revPBE run on Ru4GeSi3 (R3, rhombohedral), on the lattice of Co4GeSi3 (remark: doubtful: the gap is so narrow that the bands may be crossed or inverted) finished: computed min. direct gap = 0.235 eV
PBE run on HfGe2SiO8 (C2, monoclinic) finished: computed band gap = 4.22 eV
PBEsol run on Heusler Co2MnSi finished: lattice constant a = 5.560 Å, theoretical density = 7.765 g/cm^3, average nearest-neighbor distance ⟨d_NN⟩ = 2.407 Å; vs measured: a = 5.67 Å (L21)
PBEsol run on Ti2SrCaO6 (P4/mmm, tetragonal) finished: computed band gap = 1.79 eV
PBE run on VTiGe2 (Pmmm, orthorhombic), at 6 GPa finished: atomic volume = 14.7 Å³/atom
MACE-MPA-0 (machine-learned potential) run on YLaMgO4 (I4mm, tetragonal) finished: lowest zone-centre optic mode frequency (negative when imaginary) = -98.87 cm⁻¹
PBE run on AgCdPO4 (Cmcm, orthorhombic), -1% biaxial strain in the (001) plane finished: atomic volume = 12.9 Å³/atom
PET-OMat-S (machine-learned potential) run on Al2Ga3InP6 (P-4m2, tetragonal) finished: elastic constant C44 = 57.36 GPa, VRH Poisson's ratio = 0.249, empirical-model Hv = 6.788 GPa, polycrystalline P-wave velocity = 6.121 km/s, polycrystalline shear wave velocity = 3.539 km/s, Debye temperature from elastic wave velocities = 419.1 K